Task: estimate the HSE06 hybrid DFT result for silver lithium titanium sulfide (Ag2Li2TiS4) [I-42m, #121].
Answer: mean atomic volume 21.3 Å3/atom

Q: What does r2SCAN meta-GGA give for the Mg-W-Co-Ga compound MgWCo4Ga2 [P4/mmm, #123]?
A: The mass density is 9.736 g/cm³, the ⟨dNN⟩ is 2.508 Å, the unit-cell parameter a is 4.145 Å, the c-axis length is 5.790 Å and the average distance from the W site to its 8 nearest neighbors is 2.487 Å.